Computed values

Formula & Symmetry & Theory & Remark & G0W0-BSE energy of the first direct exciton [eV] \\
\hline
Sc2GeTe4 & C2/m & G0W0 with the Wannier-Mott model (from r2SCAN) & with the binding by the Wannier-Mott model & 1.39 \\